With r2SCAN meta-GGA, we obtain for In7Cu5Ca in Imm2 a unscreened plasma energy of free electrons of 5.29 eV, a least unscreened plasma energy over polarisations of 5.10 eV, a lowest plasmon of 11.93 eV, a plasmonic quality −ε1/ε2 at 633 nm of 0.70, a sunlight absorbed by an opaque piece of 27 % and a daylight through a 10 nm film of 15 %.
With r2SCAN shifted to the HSE06 gap, we obtain for La2RaH8 in Immm a refractive index at 589 nm (along a) of 2.53, a refractive index at 589 nm (along b) of 2.66 and a refractive index at 589 nm (along c) of 2.49.
With r2SCAN meta-GGA, we obtain for inverse Heusler RhFe2Si a states at the Fermi level per eV per atom of its element (Fe 3d) of 0.35, a states at the Fermi level per eV per atom of its element (Rh 4d) of 0.40 and a states at the Fermi level per eV per atom of its element (Si 3p) of 0.21.
Calculations on MgSb in Pbca with r2SCAN+rVV10 shifted to the HSE06 gap yield a refractive index at long wavelengths of 3.78, an electronic permittivity of 14.3, a refractive index at 589 nm of 4.61, a birefringence at long wavelengths of 0.288, a birefringence at 589 nm of 0.686 and an onset of direct absorption at 1 per μm of 1.16 eV.
With r2SCAN meta-GGA, we obtain for RuCeSi in P4/nmm an absorption of a small sphere in water (400 to 700 nm) of 14 μm²/μm³ and an absorption of a small sphere in water (700 to 1350 nm) of 5.7 μm²/μm³.
With r2SCAN+rVV10, we obtain for NpGaCaCl6 in P-31c a hole mass (in the ab plane) of 48 m_e and a hole mass (along c) of 38 m_e.
Calculations on Li2SiOS2 in Cmc21 with r2SCAN meta-GGA yield a calculated band gap of 4.14 eV.
With r2SCAN meta-GGA, we obtain for Cr4WTi in F-43m a shear modulus of 82.4 GPa, a Young's modulus of 223 GPa, a Poisson ratio of 0.35, a density of 9.35 g/cm³, a hydrostatic bulk modulus of 256 GPa and a universal anisotropy index of 0.18.